Calculated properties

At the r2SCAN molecular dynamics level, the recoil ejection of F from the surface of initially bare cubic TaN(100), then modified (added F: 1.3 per nm²) (6.29 eV primary knock-on atom F in the topmost position, 1 F–Ta bond to the slab, directed along the normal toward vacuum, 0.77 nm² cell, 0 K, one simulation) (remark: the fragment may still share charge with the slab where its flight was stopped) shows a gain in potential energy (at 7 fs) of 1.29 eV, a gain in potential energy (at 15.13 fs) of 2.69 eV, a gain in potential energy (at 23.03 fs) of 3.51 eV, a gain in potential energy (at 33.92 fs) of 4.10 eV and a gain in potential energy (at 46.02 fs) of 4.42 eV.